Simulation summary

formula	symmetry	method	B$_0$ [GPa]
Nb2IrPd	P4/mmm	SevenNet-0 (machine-learned potential)	208
rhombohedral Ga$_2$Al$_2$BSb$_5$	R3m, no. 160	PET-OMAD-S (machine-learned potential)	55
MoCo2Al3	P4/mmm	PET-OMAD-S (machine-learned potential)	179
cubic VAu$_3$	Pm-3m, no. 221	DFT (PBEsol)	162